Calculated properties

r2SCAN+D3(BJ) run on LiAg2Cd (110) surface (space group Fm-3m), thickness t = 9.4 Å finished: work function = 4.00 eV
r2SCAN run on HfZrTi2Si4 (space group P-1), Ga_Si center (next to 1 Hf, 2 Si, 4 Ti and 2 Zr), site fraction 1/16 finished: density of states within about 0.4 eV of the Fermi level = 0.350 states/eV per atom
PBEsol run on RuIr2Si6 (space group I4/mmm), (100) surface, 5.9 Å film finished: work function = 4.81 eV
r2SCAN run on MgZn2O3 (space group P63mc), V_Mg^× center, 48-site supercell finished: net spin moment of the cell = 1.914 μB, largest spin moment on one atom = 0.426 μB
PBEsol run on CdZnSSe (space group P3m1), (11-20) surface, 4.1 Å film (remark: doubtful: it includes the strain energy of another functional's geometry) finished: surface energy = 0.24 J/m²
PBEsol run on B11 ZrAg (001) surface, thickness t = 13.1 Å finished: mean distance to the nearest neighbour = 2.862 Å, distance between the film's outermost nuclei = 10.99 Å, shortest distance between two atoms = 2.835 Å
PBEsol run on PdNiSi2 (space group Pmn21), (100) surface, 6.8 Å film finished: surface energy = 1.80 J/m²
PBEsol run on IrO2 (space group Pa-3) finished: lattice constant a = 4.863 Å, density = 12.95 g/cm³, mean distance to the nearest neighbour = 1.990 Å, shortest distance between two atoms = 1.990 Å; vs experimental value: IrO2 (tetragonal, P42/mnm): density = 11.66 g/cm³